Computed values

r2SCAN predicts that gold-197 Mössbauer spectra of AuZnF5 (space group P-1) has a quadrupole splitting ΔE_Q of Au of -2.33 mm/s, a principal component of the electric field gradient at the gold site of -21.9 ×10²¹ V/m² and a (V_xx − V_yy)/V_zz at the Au site of 0.14. r2SCAN predicts that iridium-193 Mössbauer spectra of ZnIrCa3 (space group P2_1/c) has a quadrupole splitting ΔE_Q of Ir of -2.54 mm/s, a principal component of the electric field gradient at the iridium site of -15.6 ×10²¹ V/m² and a (V_xx − V_yy)/V_zz at the Ir site of 0.57. r2SCAN gives the 197Au Mössbauer spectrum of BaPd3Au2 (space group P6/mmm) a quadrupole splitting ΔE_Q of Au of -3.02 mm/s, a principal component of the electric field gradient at the gold site of -28.4 ×10²¹ V/m² and a (V_xx − V_yy)/V_zz at the Au site of 0.00. r2SCAN gives gold-197 Mössbauer spectra of Ga2Au2ZrLa (space group P-6m2) a quadrupole splitting ΔE_Q of Au of 3.00 mm/s, a principal component of the electric field gradient at the gold site of 28.3 ×10²¹ V/m² and a (V_xx − V_yy)/V_zz at the Au site of 0.00. r2SCAN predicts that iridium-193 Mössbauer spectra of Pt4Ir2Rh3 (space group C2/m) has a quadrupole splitting ΔE_Q of Ir of -0.07 mm/s, a principal component of the electric field gradient at the iridium site of -0.44 ×10²¹ V/m² and a (V_xx − V_yy)/V_zz at the Ir site of 0.34. r2SCAN predicts that iridium-193 Mössbauer spectra of IrNi2Nb (space group P4/mmm) has a quadrupole splitting ΔE_Q of Ir of -1.67 mm/s, a principal component of the electric field gradient at the iridium site of -10.9 ×10²¹ V/m² and a (V_xx − V_yy)/V_zz at the Ir site of 0.00. r2SCAN gives the 197Au Mössbauer spectrum of Cu3Au2Zn2 (space group C2/m) a quadrupole splitting ΔE_Q of Au of -1.65 mm/s, a principal component of the electric field gradient at the gold site of -15.0 ×10²¹ V/m² and a (V_xx − V_yy)/V_zz at the Au site of 0.50. r2SCAN gives iridium-193 Mössbauer spectra of Sn6Ir4La (space group I-42m) a quadrupole splitting ΔE_Q of Ir of -1.13 mm/s, a principal component of the electric field gradient at the iridium site of -7.00 ×10²¹ V/m² and a (V_xx − V_yy)/V_zz at the Ir site of 0.56. r2SCAN gives the 193Ir Mössbauer spectrum of Nb2RhIr (space group P4/mmm) a quadrupole splitting ΔE_Q of Ir of 0.94 mm/s, a principal component of the electric field gradient at the iridium site of 6.08 ×10²¹ V/m² and a (V_xx − V_yy)/V_zz at the Ir site of 0.00. r2SCAN predicts that gold-197 Mössbauer spectra of Zn5AuZr4 (space group C2/m) has a quadrupole splitting ΔE_Q of Au of 1.42 mm/s, a principal component of the electric field gradient at the gold site of 11.8 ×10²¹ V/m² and a (V_xx − V_yy)/V_zz at the Au site of 0.90. r2SCAN gives gold-197 Mössbauer spectra of In3AuPd4 (space group P4/mmm) a quadrupole splitting ΔE_Q of Au of -0.44 mm/s, a principal component of the electric field gradient at the gold site of -4.11 ×10²¹ V/m² and a (V_xx − V_yy)/V_zz at the Au site of 0.00. r2SCAN gives iridium-193 Mössbauer spectra of Al4IrLa (space group Cmcm) a quadrupole splitting ΔE_Q of Ir of 1.42 mm/s, a principal component of the electric field gradient at the iridium site of 9.01 ×10²¹ V/m² and a (V_xx − V_yy)/V_zz at the Ir site of 0.39. r2SCAN gives iridium-193 Mössbauer spectra of GaIrFeTa (space group F-43m) a quadrupole splitting ΔE_Q of Ir of -0.19 mm/s, a principal component of the electric field gradient at the iridium site of -1.22 ×10²¹ V/m² and a (V_xx − V_yy)/V_zz at the Ir site of 0.00. r2SCAN predicts that iridium-193 Mössbauer spectra of IrMg2BiO8 (space group Cmmm) has a quadrupole splitting ΔE_Q of Ir of 2.97 mm/s, a principal component of the electric field gradient at the iridium site of 19.1 ×10²¹ V/m² and a (V_xx − V_yy)/V_zz at the Ir site of 0.17. r2SCAN+rVV10 gives gold-197 Mössbauer spectra of AlAu2AgTe4 (space group I-42m) a quadrupole splitting ΔE_Q of Au of -0.22 mm/s, a principal component of the electric field gradient at the gold site of -2.12 ×10²¹ V/m² and a (V_xx − V_yy)/V_zz at the Au site of 0.00. r2SCAN predicts that gold-197 Mössbauer spectra of Sn3AuAs2 (space group Immm) has a quadrupole splitting ΔE_Q of Au of -0.65 mm/s, a principal component of the electric field gradient at the gold site of -5.71 ×10²¹ V/m² and a (V_xx − V_yy)/V_zz at the Au site of 0.64. r2SCAN gives gold-197 Mössbauer spectra of InAuPt2 (space group I4/mmm) a quadrupole splitting ΔE_Q of Au of -1.25 mm/s, a principal component of the electric field gradient at the gold site of -11.8 ×10²¹ V/m² and a (V_xx − V_yy)/V_zz at the Au site of 0.00. r2SCAN predicts that the 193Ir Mössbauer spectrum of Sr2Ir3Sn (space group R-3m) has a quadrupole splitting ΔE_Q of Ir of -2.80 mm/s, a principal component of the electric field gradient at the iridium site of -18.1 ×10²¹ V/m² and a (V_xx − V_yy)/V_zz at the Ir site of 0.05. r2SCAN predicts that the 193Ir Mössbauer spectrum of MgIr2Sn (space group P4/mmm) has a quadrupole splitting ΔE_Q of Ir of 2.85 mm/s, a principal component of the electric field gradient at the iridium site of 17.6 ×10²¹ V/m² and a (V_xx − V_yy)/V_zz at the Ir site of 0.54. r2SCAN predicts that iridium-193 Mössbauer spectra of IrThBC (space group P4/nmm) has a quadrupole splitting ΔE_Q of Ir of 7.41 mm/s, a principal component of the electric field gradient at the iridium site of 48.0 ×10²¹ V/m² and a (V_xx − V_yy)/V_zz at the Ir site of 0.00. r2SCAN predicts that gold-197 Mössbauer spectra of GaIn3Au2 (space group P-4m2) has a quadrupole splitting ΔE_Q of Au of -0.06 mm/s. r2SCAN gives gold-197 Mössbauer spectra of Sn2AuCuSr (space group I-4m2) a quadrupole splitting ΔE_Q of Au of -0.29 mm/s, a principal component of the electric field gradient at the gold site of -2.73 ×10²¹ V/m² and a (V_xx − V_yy)/V_zz at the Au site of 0.00. r2SCAN gives iridium-193 Mössbauer spectra of InIr2Ta2 (space group P4/mbm) a quadrupole splitting ΔE_Q of Ir of -2.13 mm/s, a principal component of the electric field gradient at the iridium site of -12.9 ×10²¹ V/m² and a (V_xx − V_yy)/V_zz at the Ir site of 0.67. r2SCAN predicts that gold-197 Mössbauer spectra of AuMgCa (space group P4/nmm) has a quadrupole splitting ΔE_Q of Au of -0.50 mm/s, a principal component of the electric field gradient at the gold site of -4.75 ×10²¹ V/m² and a (V_xx − V_yy)/V_zz at the Au site of 0.00.